- MnFeGe4 (space group I422), +2% equibiaxial strain in (100): SevenNet-l3i5 (machine-learned potential) energy relative to the unstrained cell 5.674 meV/atom, mean in-plane stress, positive in tension 3.006 GPa
- antifluorite Na2O, +2.4% [111] uniaxial strain, lateral dimensions fixed: PBE energy relative to the unstrained cell 1.712 meV/atom, uniaxial stress, positive in tension 1.680 GPa
- WMoSe2Te2 (space group P-6m2), +0.5% equibiaxial strain in (0001): PBE+D3(BJ) energy relative to the unstrained cell 0.595 meV/atom, mean in-plane stress, positive in tension 0.943 GPa
- ilmenite-type MnSnO3 (space group R-3), -3% biaxial strain in the (0001) plane: PET-OMat-S (machine-learned potential) energy relative to the unstrained cell 21.60 meV/atom, mean in-plane stress, positive in tension -9.430 GPa
- GeSi5 (space group I-4m2), -2.25% biaxial strain in the (001) plane: LDA energy relative to the unstrained cell 11.22 meV/atom, mean in-plane stress, positive in tension -4.035 GPa
- NiO, 2D form, under an in-plane biaxial strain of -0.75%: CHGNet 0.3.0 (machine-learned potential) energy relative to the unstrained cell 0.945 meV/atom, mean in-plane stress, positive in tension -0.548 N/m
- MgHgSe2 (space group Pm), +1% biaxial strain in the (001) plane, other dimensions held: PET-OMat-S+D3(BJ) (machine-learned potential) energy relative to the unstrained cell 1.852 meV/atom, mean in-plane stress, positive in tension 1.046 GPa
- M'-type YTaO4, +2% [001] uniaxial strain, lateral dimensions fixed: PBEsol energy relative to the unstrained cell 4.232 meV/atom, uniaxial stress, positive in tension 5.946 GPa
- HfPtSe4 (space group C2/m), +1% equibiaxial strain in (100): r2SCAN+rVV10 energy relative to the unstrained cell 1.694 meV/atom, mean in-plane stress, positive in tension 1.206 GPa
- HfAlC2 (space group R-3m), +2% equibiaxial strain in (0001): MACE-MPA-0 (machine-learned potential) energy relative to the unstrained cell 12.96 meV/atom, mean in-plane stress, positive in tension 8.981 GPa
- LaHg2 (space group P6/mmm), -1% equibiaxial strain in (0001): PET-OMat-S (machine-learned potential) energy relative to the unstrained cell 1.429 meV/atom, mean in-plane stress, positive in tension -0.867 GPa
- Al4P2AsSb (space group P-42m), -3.6% [110] uniaxial strain, lateral dimensions fixed: PBE energy relative to the unstrained cell 13.17 meV/atom, uniaxial stress, positive in tension -5.020 GPa
- cubic double perovskite Cs2InSbBr6, -1% equibiaxial strain in (111): PBEsol energy relative to the unstrained cell 0.429 meV/atom, mean in-plane stress, positive in tension -0.172 GPa
- BiNbS2Se2, 2D form, under an in-plane biaxial strain of +3%: PET-MAD-S 1.6+D3(BJ) (machine-learned potential) energy relative to the unstrained cell 15.26 meV/atom, mean in-plane stress, positive in tension 1.780 N/m
- ordered Hf0.4Zr0.6Se2 (space group C2/m), uniaxial strain ∥ [010]: +0.75%: PET-OMAD-S (machine-learned potential) energy relative to the unstrained cell 0.481 meV/atom, uniaxial stress, positive in tension 1.005 GPa
- ordered Zr0.5Ti0.5O2 (space group Cm), uniaxial strain ∥ [010]: +1.6%: PET-OMAD-S (machine-learned potential) energy relative to the unstrained cell 1.832 meV/atom, uniaxial stress, positive in tension 2.807 GPa
- MoSeTe, 2D form, under an in-plane biaxial strain of +4.8%: Stillinger-Weber (force field) energy relative to the unstrained cell 51.47 meV/atom, mean in-plane stress, positive in tension 4.528 N/m
- InGaMgO4 (space group R3m), +3.6% shear deformation between [1-100] and [0001]: PET-MAD-S 1.6+D3(BJ) (machine-learned potential) energy relative to the unstrained cell 3.364 meV/atom, shear stress 2.629 GPa
- B5P3As2 (space group R3m), +3% [0001] uniaxial strain, lateral dimensions fixed: LDA energy relative to the unstrained cell 12.84 meV/atom, uniaxial stress, positive in tension 11.05 GPa
- C2Si (space group P3m1), -1.2% equibiaxial strain in (0001): PBE energy relative to the unstrained cell 5.062 meV/atom, mean in-plane stress, positive in tension -7.564 GPa
- orthorhombic SrZrO3 (space group Pnma), uniaxial strain ∥ [010]: -1%: rigid-ion Morse (force field) energy relative to the unstrained cell 1.258 meV/atom, uniaxial stress, positive in tension -2.899 GPa
- CsAu3O2 (space group P-3m1), -1.5% equibiaxial strain in (10-10): PET-MAD-S 1.6 (machine-learned potential) (remark: doubtful: it relaxed to a cell whose proportions differ from the given one's by over 8%) energy relative to the unstrained cell -0.096 meV/atom, mean in-plane stress, positive in tension -0.134 GPa
- La2YLuO6 (space group P3m1), biaxially strained by -2.25% in the (0001) plane, cell otherwise fixed: PBE energy relative to the unstrained cell 17.03 meV/atom, mean in-plane stress, positive in tension -8.539 GPa
- Pt2AgCu5 (space group Cmmm), -1.5% biaxial strain in the (010) plane: PBE energy relative to the unstrained cell 2.559 meV/atom, mean in-plane stress, positive in tension -2.144 GPa